* Sb2STe2 (space group R-3m), freestanding sheet, 2 ML: r2SCAN+D3(BJ) mh* (harmonic average over directions) 0.470 mₑ
* Mg3YRhNi7 (space group Cm), Ca substituting for Mg (next to 1 Mg, 9 Ni, 3 Rh and 3 Y), 1 in 9: HSE06 substitutional energy 0.18 eV
* Rb2Se5 (space group C2/m): PET-OMat-S+D3(BJ) (machine-learned potential) heat of formation -0.62 eV per atom
* Sr2CN2F2 (space group P-3m1): SevenNet-l3i5+D3(BJ) (machine-learned potential) lowest Γ-point phonon frequency excluding acoustic modes (imaginary reported as negative) 72.54 cm⁻¹
* Fe2IrRh6 intermetallic (space group C2/m), (100) slab, slab thickness = 12.4 Å: GGA-PBEsol vacuum work function 5.03 eV
* Nb3Au2 intermetallic (space group I4/mmm), zinc on the gold site, 1 of 10 replaced: r²SCAN DOS near EF (about ±0.4 eV) 0.589 states/eV per atom
* Na3LiPo4Se4S4 (space group C222): GGA-PBEsol volume 24.5 Å³/atom
* SrMnNiAs2 (space group I-4m2), (100) surface, 6.0 Å film: PBEsol+DMFT largest local d moment surviving at long times in the paramagnet 3.227 μ_B, largest instantaneous d-shell magnetic moment 3.434 μ_B
* CaLa2ThN4 (calcium lanthanum thorium nitride) (space group I4/mmm), (100) slab, slab thickness = 5.1 Å: r2SCAN+D4 electron affinity χ 1.35 eV
* Cu4Ge (space group I4/m): WC volume 12.1 Å³/atom
* InSiTe3 (space group P-31m), aluminum on the tellurium site, 1 of 18 replaced: r2SCAN+rVV10 (remark: doubtful) substitutional energy 1.98 eV
* InAl3As4 (indium aluminum arsenide) (space group P3m1), neutral arsenic vacancy defect (site 2 of 4), 32-atom supercell, referenced to the pure elements: LDA (remark: doubtful: it includes the strain energy of another functional's geometry) E_form 3.57 eV
* CaRhGa3 intermetallic (space group I4mm), aluminum on the gallium site (8-fold site), 1 of 15 replaced: r²SCAN substitutional energy -0.17 eV
* ScNbSi (scandium niobium silicide) (space group I4/mmm): SevenNet-0 (machine-learned potential) lowest Γ-point phonon frequency excluding acoustic modes (imaginary reported as negative) 135.8 cm⁻¹
* Co3Ni5 intermetallic (space group Pmm2): r²SCAN lattice parameter along the a axis 2.458 angstrom, b-axis length 3.995 angstrom, unit cell dimension c 8.614 angstrom
* La2SiO5 (space group P21/c), vanadium on the silicon site, 1 of 4 replaced: HSE06 substitutional energy 1.44 eV
* InSb3S2Te4 (space group P1): rVV10 (remark: doubtful: the gap is so narrow that the bands may be inverted) mh* (harmonic average over directions) 0.274 mₑ
* Ti4AuIn3 intermetallic (space group P4/mmm), (110) slab, slab thickness = 8.3 Å: HSE06 (remark: doubtful: it includes the strain energy of another functional's geometry) surface energy 1.45 J m⁻²
* Ti2ZnO (titanium zinc oxide) (space group Cmcm): HSE06 DOS near EF (about ±0.2 eV) 0.487 states/eV per atom
* Sn2S3Te, nitrogen on the sulfur site (site 2 of 3) in a sheet, 1 of 18 replaced: r²SCAN (remark: doubtful) vacuum work function 5.80 eV
* Y5NiAu4 intermetallic (space group P4/mmm), (101) slab, slab thickness = 3.4 Å: r²SCAN surface energy 1.30 J m⁻²
* PtNiGa (space group C2/m), (110) surface, 10.2 Å film: optPBE-vdW (remark: doubtful: it includes the strain energy of another functional's geometry) surface energy 1.73 J m⁻²
* WIr2Al intermetallic (space group P4/mmm), (110) slab, slab thickness = 4.0 Å: HSE06 DOS near EF (about ±0.2 eV) 0.611 states/eV per atom
* AgAlO2 (silver aluminum oxide), (100) slab, ~11 Å thick: HSE12+SOC calculated E_gap 2.19 eV